## L12 NbRu3 (space group #221)
PBEsol results
K_0: 296 GPa

## Sr2CoN2 (space group #139)
r2SCAN results
K_0: 76 GPa

## Bi4ZnO9 (space group #13)
r2SCAN results
K_0: 87 GPa

## Gd3Y5O12 (space group #1)
r2SCAN results
K_0: 146 GPa

## BaSn5 (space group #191)
r2SCAN results
K_0: 39 GPa

## Mg3FeGe2O8 (space group #26)
r2SCAN+U results
K_0: 126 GPa

## Sb4Se3 (space group #166)
r2SCAN+rVV10 results
K_0: 36 GPa

## Sr2Ni(SeO3)3 (space group P-1)
r2SCAN+U results
K_0: 49 GPa

## Co5Ni (space group #189)
r2SCAN results
K_0: 229 GPa

## CoNbO4 (space group #12)
r2SCAN+U results
K_0: 193 GPa

## Ba3FeMoO7 (space group #107)
r2SCAN+U results
K_0: 105 GPa

## zinc blende indium phosphide
r2SCAN results
K_0: 69 GPa
expt.: bulk modulus 72.47 GPa

## ordered Ga0.75Al0.25P (space group #215)
r2SCAN+rVV10 results
K_0: 90 GPa

## LiNiTiO4 (space group #15)
r2SCAN+U results
K_0: 133 GPa

## Sc3Se3S (space group #221)
r2SCAN+rVV10 results
K_0: 87 GPa

## SrCuMg14O16 (space group Pmmm)
r2SCAN+U results
K_0: 156 GPa